Calculated properties

DFT (r2SCAN) predicts that Zr2MoRh (space group P4/mmm) has an atomic volume of 18.1 Å^3/atom.